{"formula": "Hg3SO6", "sg": "P3121", "case": "+2.4% biaxial strain in the (0001) plane", "xc": "rev-vdW-DF2", "remark": "doubtful: the gap is so narrow that the bands may be inverted", "electron effective mass [m_0]": 0.30}
{"formula": "monoclinic PdCrO₂", "sg": "C2/m, #12", "case": "(010) plane strained biaxially by -0.75%", "xc": "PBE", "longest Pd–X distance (X = first-shell neighbor) [Å]": 2.013, "(010) out-of-plane strain [%]": 0.640}